Computed values

DFT-r2SCAN run on Ta₂VN₃ (P-6m2) (remark: without LO-TO splitting) finished: top optical phonon = 650 cm⁻¹
PBE+D3(BJ) run on cubic SrF₂, (001) biaxial strain, ε = -3.6% finished: energy relative to the unstrained cell = 18.30 meV/atom, mean in-plane stress, positive in tension = -5.115 GPa